{"formula": "hydroxylated anatase TiO2(001), with 4.7 terminal OH per nm²", "case": "C atom (in C11H19O2Ti; bonded to 3 H and C; 4.4 Å above the adsorbate-free surface's top heavy atom; one of 3 alike) of the adsorbed product of the step O-Ti(C5Me5)(OMe)2* + H2O → O-Ti(C5Me5)(OH)(OMe)* + MeOH (earlier: Ti(C5Me5)(OMe)3 binds at O-H and loses OMe as MeOH), coverage 0.78 per nm²", "xc": "r²SCAN on r²SCAN+rVV10 geometries", "remark": "the real surface's full reconstruction is left out; the product may have lower forms", "Bader charge of C (ground state) [e]": 0.11, "Bader charge of C (with the core hole, counting its charge) [e]": -1.11, "adsorbate's gain of Bader electrons with the core hole (which overstates the charge transfer)": 0.16, "range of the initial-state C 1s shifts over the like atoms (highest less lowest) [eV]": 0.16}
{"formula": "clean GaN(10-10) slab", "case": "C atom (bonded to H, N and C; one of 2 alike) of intact adsorbed pyridine, adsorbate coverage of 1.01 per nm²", "xc": "r²SCAN on r²SCAN+rVV10 geometries", "remark": "less sure, as electrons probably drifted into a level that the hole pulls down", "Bader charge of C (with the core hole, counting its charge) [e]": -0.70, "adsorbate's gain of Bader electrons with the core hole (which overstates the charge transfer)": 0.20}
{"formula": "F-covered AlN(0001) (3 F per 4 topmost Al)", "case": "C atom (in C2H5Zn; bonded to 3 H and C) of reacted ZnEt2 (split into C2H5Zn (on F) and C2H5 (on Al)), adsorbate coverage of 1.00 per nm²", "xc": "r²SCAN on r²SCAN+rVV10 geometries", "remark": "the slab has an unscreened polarization field; other products may be lower", "Bader charge of C (ground state) [e]": 0.03, "Bader charge of C (with the core hole, counting its charge) [e]": -1.08, "adsorbate's gain of Bader electrons with the core hole (which overstates the charge transfer)": 0.11}
{"formula": "bare TiN(100)", "case": "C atom (in C3H10NSi; bonded to 3 H and Si; one of 3 alike) of the adsorbed product of the step SiMe3(NHSiMe3) → SiMe3* + NHSiMe3*, coverage 0.86 per nm²", "xc": "r²SCAN on r²SCAN+rVV10 geometries", "remark": "the program warned about the relaxation's electronic state; the product may have lower forms", "Bader charge of C (ground state) [e]": -0.63, "range of the initial-state C 1s shifts over the like atoms (highest less lowest) [eV]": 0.25}
{"formula": "bare Cu(111)", "case": "C atom (in a molecule with no bond to the surface; bonded to 2 H, N and C; one of 3 alike) of intact adsorbed NEt3, coverage 1.14 per nm²", "xc": "r²SCAN on r²SCAN+rVV10 geometries", "remark": "a charge-transfer final state, so the main line may lie higher", "Bader charge of C (with the core hole, counting its charge) [e]": -0.76, "adsorbate's gain of Bader electrons with the core hole (which overstates the charge transfer)": 0.45}
{"formula": "hydroxylated monoclinic HfO2(-111), with 2.3 terminal OH and 2.3 bridging OH per nm²", "case": "C atom (in C6H17HfN3; bonded to 2 H, N and Hf) of the adsorbed product of the step O-Hf(NMe2)3* + O → O-Hf(NMe2)2(NMeCH2)* + OH (earlier: Hf(NMe2)4 binds at O-H and loses NMe2 as HNMe2), coverage 0.76 per nm²", "xc": "r²SCAN on r²SCAN+rVV10 geometries", "remark": "the product may have lower forms; less sure, as electrons probably drifted into a level that the hole pulls down", "Bader charge of C (with the core hole, counting its charge) [e]": -0.75, "local spin moment of C (with the core hole) [μB]": 0.20, "adsorbate's gain of Bader electrons with the core hole (which overstates the charge transfer)": 0.22}
{"formula": "H-terminated Si(100)-(2×1) (one H per dimer atom)", "case": "C atom (in C8H18N2Ni; bonded to H, N and 2 C; one of 2 alike) of the adsorbed product of the step Si-H* + Ni(iPr-amd)2 → Si-Ni(iPr-amd)* + HiPr-amd (iPr-amd = N,N'-diisopropylacetamidinato), adsorbate coverage of 0.85 per nm²", "xc": "r²SCAN on r²SCAN+rVV10 geometries", "remark": "the product may have lower forms", "Bader charge of C (ground state) [e]": 0.44, "Bader charge of C (with the core hole, counting its charge) [e]": -0.70, "adsorbate's gain of Bader electrons with the core hole (which overstates the charge transfer)": 0.23}
{"formula": "4H-silicon carbide", "case": "phosphorus-scandium pair (P_C–Sc_Si), 4H polytype, 0 charge state, at the C site with 4 Si neighbors at 1.89 Å and the Si site with 4 C neighbors at 1.88–1.89 Å", "xc": "r²SCAN", "Bader charge of C (mean over 3 atoms 2.4 Å from the defect's centre) [e]": -2.62, "Bader charge of Si (mean over 3 atoms 2.8 Å from the defect's centre) [e]": 2.65, "Bader charge of C (mean over 4 atoms 3.4 Å from the defect's centre) [e]": -2.74, "Bader charge of C (one atom 3.6 Å from the defect's centre) [e]": -2.65, "Bader charge of Si (mean over 3 atoms 3.6 Å from the defect's centre) [e]": 2.71, "Bader charge of Si (one atom 4.5 Å from the defect's centre) [e]": 2.72}